Calculated properties

TcPtO₄ (space group P2₁/c, monoclinic) was studied in SevenNet-0 (machine-learned potential), where its Debye temperature from elastic wave velocities equals 362.4 K.

Mo₃GaB₃ (space group Imm2, orthorhombic) was studied in SevenNet-0 (machine-learned potential), where its Debye temperature from elastic wave velocities equals 382.6 K.

Within Stillinger-Weber (force field), Cd2Zn4SSe5 (space group Cm) is found to have a Debye temperature from elastic wave velocities of 283.8 K.

ordered Sc₀.₂₅Al₀.₇₅N (space group P4̄3m, cubic) was studied in DFT (r2SCAN), where its Debye temperature from elastic wave velocities equals 764.9 K.

Within DFT (PBEsol), CaLa₂Au₆ (space group P6/mmm, hexagonal) is found to have a Debye temperature from elastic wave velocities of 128.2 K.

Within DFT (PBEsol), TaCoAl₂ (space group P4/mmm, tetragonal) is found to have a Debye temperature from elastic wave velocities of 462.6 K.

MgLaPd₂ (space group R3̄m, rhombohedral) was studied in DFT (PBEsol), where its Debye temperature from elastic wave velocities equals 242.6 K.

In₄AlP₂Sb₃ (space group Imm2, orthorhombic) was studied in DFT (PBEsol), where its Debye temperature from elastic wave velocities equals 236.8 K.